Calculated properties

## C-type Sc2O3, V_O center, spin-polarized, total moment 1 μB at charge state +1 and 0 μB at charge state 0
HISS results
ΔQ (+1/0): 1.50 amu^½ Å
maximum ionic displacement between the +1 and 0 charge states: 0.10 Å

## amorphous phase of Si2N2O, reaction Si-N + H2S → Si-SH + H-N of one molecule with one Si-N bond, cleavage of one typical 1.75 Å bond between the attacked Si (bonded to 1 O, 3 N) and N (bonded to 3 Si, at 87° and 134° to the cleaved bond)
PBE0-D3(BJ) on r2SCAN+rVV10 geometries results
remark: a learned potential made the glass
calculated zone-centre energy gap of the cell prior to the molecule's arrival: 5.91 eV
calculated zone-centre energy gap of the cell before the neighbouring molecule reacts: 5.70 eV

## Ge(100)-2×1 saturated with one SH and one H per dimer (SH groups aligned on one side of the row), those unreacted Ge-H bonds that were held in place (3 per cell) around the step S-H* + MoO2Cl2 → S-MoO2Cl* + HCl, supercell cross-section 1.3 nm²
finite-field PBEsol results
remark: not checked against measurements; each bond is taken as a local mode
sum of the infrared intensities of their stretching vibrations before the step, for light polarized along the surface normal: 26 km/mol

## rutile GeO2 (P42/mnm), Os on Ge's site, charge +1, spin 3/2, about D2h symmetry, nucleus: O with 3 Ge at 1.88 to 1.90 Å, 3.92 Å from the atom with the most spin, mean of 8 alike
HSE results
remark: the ground state is unsure
¹⁷O hyperfine coupling (Axx + Ayy + Azz)/3: -0.68 MHz
axial component of the ¹⁷O hyperfine tensor, (A∥ − A_iso)/2: -0.34 MHz
¹⁷O quadrupole coupling constant: 8.01 MHz
η: 0.11
spin density integrated over the atom's Voronoi cell: 0.004 electrons
local p-channel spin population (PAW-sphere projection): 0.003 electrons

## a Si dangling bond (backed by three N) near the interface of Si3N4 on GaN(1-100), 4.5 Å into the amorphous Si3N4 from interface 1
TASK results
remark: one site in one model; a metastable level in HSE06; the same calculation in HSE06 missed its lab check
(+1/0) charge transition level above the VBM of GaN: 2.75 eV
(0/-1) charge transition level above the VBM of GaN: 3.10 eV

## a-Al2O3 with an areal fluorine density of 7.2×10¹⁴ cm⁻², ligand transfer F* + Ga(NMe2)3 → NMe2* + GaF(NMe2)2, which hands NMe2 to a top Al atom (originally bonded to 2 O and 2 F), 1.11 nm^2 surface supercell
r2SCAN+rVV10 results
remark: one patch of a glass that a learned potential made; the surface is metastable, as it has a lower form
transition-state Bader charge of the reacting Al atom: 2.57 e
transition-state Bader charge of the reacting F atom: -0.85 e
transition-state Bader charge of the reacting Ga atom: 1.79 e
transition-state Bader charge of the reacting N atom: -1.47 e

## conversion of [Sb(OH)6]⁻ by C6H6O2 into [Sb(C6H4O2)(OH)4]⁻ plus 2 H2O in aqueous solution, ligand, in any protonation state: catecholate
ωB97M-V/SMD//B3LYP-D4 with no outer waters results
remark: not checked against measurements, and ωB97M-V/SMD's mean absolute error on binding constants is 9.3 log units
log K at 25 °C: 6.8
standard reaction Gibbs energy at 25 °C: -38.9 kJ/mol

## MoO2Br2 adsorbed on Si-terminated tetragonal MoSi2(112) precovered with 7.3 H per nm², 1.24 nm² cell
RPBE//rev-vdW-DF2 results
remark: the same calculation in rev-vdW-DF2 missed its lab check on clean surfaces; the surface itself rearranges; the layer rearranges into a higher form than its reference, and a lower one may exist; an adsorbed state may be short-lived
adsorption energy relative to that on the clean surface (positive = destabilized): 0.56 eV

## bare CoSi2(111), ending in a Si-Co-Si trilayer, N atom (bonded to H, N and C) of intact adsorbed benzotriazole, coverage 0.91 per nm²
r2SCAN on r2SCAN+rVV10 geometries results
ground-state Bader charge of N: -0.86 e
N Bader charge (core-hole state, incl. hole charge): -0.99 e
ΔN_Bader of the adsorbate (core-hole state minus ground state, overestimates charge transfer): 0.87

## hydroxylated β-Ga2O3(010) surface with 5.8 terminal and 5.8 bridging OH groups per nm², C atom (in C9H21O3Ti; bonded to 3 H and C; one of 6 alike) of the adsorbed product of the step O-H* + Ti(OiPr)4 → O-Ti(OiPr)3* + iPrOH, coverage 0.73 × 10¹⁴ cm⁻²
PBEsol ΔSCF on r2SCAN+rVV10 geometries results
remark: not checked against measurements; the product may have lower forms
core-level C 1s binding-energy shift (relative to C bonded to 3 H and C in gaseous Ti(OiPr)4): -0.38 eV

## reaction Al(CH3)2Cl* → Al(CH3)2* + Cl* on Al-terminated γ-TiAl(110) precovered with 3.7 CH3CH(CH3)O per nm², cell cross-section 1.37 nm^2
harmonic transition-state theory on r2SCAN+rVV10//rev-vdW-DF2 results
remark: the same calculation in rev-vdW-DF2 missed its lab check on clean surfaces' barriers; an adsorbed state may be short-lived; the layer rearranges into a higher form than its reference, and a lower one may exist; the search may have missed a lower arrangement of the layer; no saddle, as the path falls straight to the products; the slab's lower magnetic state isn't used; may be too fast, as any rise to the separated fragments isn't counted
decadic logarithm of the forward rate coefficient in s⁻¹ at 200 °C: 8.9
decadic logarithm of the forward rate coefficient in s⁻¹ at 300 °C: 8.9
decadic logarithm of the forward rate coefficient in s⁻¹ at 400 °C: 9.0

## In_P point defect near the Al2O3/In-terminated InP(001) heterointerface, 1.1 Å into the InP from interface 2, the lower cation-terminated (001) face of InP against Al2O3, at a site bonded to 4 In
TASK results
remark: one site in one model; one charge is only metastable; includes a wider rearrangement of the stack; the same calculation in HSE06 missed its lab check
(+4/+3) charge transition level above the VBM of InP: -0.07 eV
(+4/+2) charge transition level above the VBM of InP: -0.09 eV
(+3/+2) charge transition level above the VBM of InP: -0.11 eV

## interstitial F in non-crystalline In2O3, site where it relaxes to a fluoride ion in the -1 charge state, d(F–In) = 2.17, 2.19, 2.59 Å, EF = EC, μ_F = ½E(F2)
HSE results
remark: a learned potential made the glass; not checked against measurements; one site in one model
E_form, charge state -1: -2.52 eV

## 2H-AlN, Ti_Al-Hf_Al complex, charge -1, spin 3/2, about C1 symmetry, nucleus: N with 4 Al at 1.87 to 1.92 Å, 3.53 Å from the atom with the most spin
PBEsol on HSE06 geometries results
remark: the ground state is unsure
isotropic hyperfine parameter A_iso of ¹⁴N: 5.50 MHz
¹⁴N anisotropic hyperfine constant b (A∥ = a + 2b): 0.44 MHz
¹⁴N quadrupole coupling constant e²qQ/h: -0.19 MHz
spin density integrated over the atom's Voronoi cell: 0.044 electrons

## hexagonal Re (P63/mmc, #194), Ge_Re center
RPBE on r2SCAN geometries results
remark: not checked against measurements
E_sol(Ge) vs. bulk Ge: 0.66 eV

## Rh(CH2CHCH2)(CO)* dissociation into Rh(CO)* and CH2CHCH2* on Rh(100)
rev-vdW-DF2 results
Rh-C bond length in the transition state (breaking bond): 3.08 Å
abs(ν_imag) at the TS, rigid slab: 108 1/cm
net charge on the adsorbate at the saddle point (Bader partitioning): -0.40 e
E_ZPE(TS) − E_ZPE(IS): -0.03 eV